DFT results

compound  space group  case  method  result
Cs₆CoZnCl₁₀  #121  -  PBE  largest on-site spin moment 2.334 μB
Ge2SSe  -  sheet, +1% biaxial strain in its plane  PBEsol  E_vac − E_VBM 4.55 eV